Calculated properties

| crystal | system | functional | remark | axial ⁹¹Zr hyperfine coupling b (A∥ = a + 2b) [MHz] |
|---|---|---|---|---|
| monoclinic ZrO2 | missing zirconium atom, charge -1, spin 1/2, about C1 symmetry, nucleus: Zr with 7 O at 2.03 to 2.29 Å, 3.13 Å from the atom with the most spin | DFT-HSE06 | the state is in doubt; the isotropic part lacks core polarization | -0.67 |